At the LDA level, Ti$_{2}$FeAl$_{3}$ [P6$_{3}$/mmc, No. 194] (remark: doubtful: it includes the strain energy of another functional's geometry) shows a formation energy from the elements of -0.40 eV/atom.
At the PBEsol level, a 2D slab of Ta$_{2}$CrS$_{5}$Se [Cm, No. 8] (2-layer slab) (remark: doubtful) shows a WF of 5.90 eV.
According to r2SCAN+SOC, a neutral Nb-on-Au antisite in Nb2Ru2Au [P4/mbm] (30-atom cell, from the pure elements) (remark: doubtful: it includes the strain energy of another functional's geometry) has a formation energy of 0.52 eV.
At the LDA level, the (110) surface of Mg2AuSn [P4/mmm] (13.8 Å film) (remark: doubtful: it includes the strain energy of another functional's geometry) shows a surface formation energy of 0.84 J m-2.